Computed values

[r²SCAN molecular dynamics] (0001) facet of a graphite crystal, one impact of a neutral 66 eV Ar atom, incident along the normal, on a line that passes 0.70 Å from C at the top and 0.72 Å from C at the top, slab at 0 K, depths below the host's highest atom, negative above it (remark: one trajectory, not a mean): projectile depth d(t = 0.7 fs) = -3.32 Å, projectile depth d(t = 4.4 fs) = -2.67 Å, projectile depth d(t = 8 fs) = -2.02 Å, projectile depth d(t = 11.9 fs) = -1.38 Å, projectile depth d(t = 15.5 fs) = -0.87 Å, projectile depth d(t = 16.5 fs) = -0.75 Å